Task: estimate the transition-state theory on r²SCAN+rVV10 result for H2O adsorbed on a full inhibitor layer of 3-hexyne (bound by hexyne + H* → C6H11*; 2.8 per nm²) on Cu native-oxide surrogate, Cu2O(100) with 5.6 bridging OH per square nanometer (supercell area 1.43 nm², p_gas = 10 Pa) (remark: this method missed its lab check on layers' densities and losses).
Answer: log10(θ) at adsorption-desorption equilibrium for the intact molecule, 250 °C, reactions ignored -6.6